DFT results

compound	space group	functional	result
Cr$_{3}$Sc$_{2}$O$_{12}$	Ia$\bar{3}$d, no. 230	r2SCAN, of the electrons alone, at long wavelengths	real part of the refractive index 1.949; double refraction 0.000
rock-salt MgSe	-	a calculation of effective masses (r2SCAN on HSE06's structure, without spin-orbit coupling)	average effective mass of holes with the r²SCAN functional 0.83 m₀; electron density-of-states effective mass 0.66 m₀; electron effective mass in the lightest direction 0.31 m₀; largest principal value of the conduction-band effective mass tensor 0.31 m₀; CB to CB+1 separation ΔE at the CBM k-point 2.06 eV; hole density-of-states effective mass 3.61 m₀